Computed values

ordered SbSe0.5S1.5 [Cm, #8]
functional: LDA
calculated bandgap energy: 0.93 eV

As2CaGe [I-42d, #122]
functional: HSE06
calculated bandgap energy: 1.12 eV

LiFeHf2O6 [R3]
functional: PBEsol+SOC
calculated bandgap energy: 0.80 eV

LuO6SbZr [P312, #149]
functional: HSE06
calculated bandgap energy: 4.89 eV